Task: estimate the SevenNet-0 (machine-learned potential) result for CuGeAsS (space group R3m).
Answer: energy of formation -0.20 eV/atom

Q: What does PET-OMAD-S (machine-learned potential) give for an In-on-Sn substitution (site 1 of 4) in Sn$_{2}$Si$_{3}$ (tin silicide) (space group Cm) (site fraction 1/12)?
A: The substitution energy is 0.28 eV.